First-principles data

formula; case; theory; remark; Sn-F distance at the transition state (a bond that the reaction forms) [Å]; F-H distance at the transition state (a bond that the reaction forms) [Å]; O-H distance at the transition state (a bond that the reaction forms) [Å]; F-H distance at the transition state (a bond that the reaction breaks, shorter of two) [Å]; F-H distance at the transition state (a bond that the reaction breaks, longer of two) [Å]; lower bound on the transition state's imaginary frequency [cm-1]
SnO₂(110) (rutile) with a fluorinated surface of 4.7 terminal and 4.7 bridging F per square nanometre; etch step *SnF2 + *O + HF(g) + HF(g) → *SnF2-F + *O-H + HF(g) (HF splitting its H-F bond over SnF2 and O, with a second HF as the proton's relay), site Sn initially bonded to O at 2.02, 2.02, 2.03, 2.03 Å and F at 2.08, 2.08 Å, 1.29 nm² cell; r²SCAN+rVV10; sensitive to the slab's thickness; 2.05; 1.04; 1.17; 1.25; 1.31; 468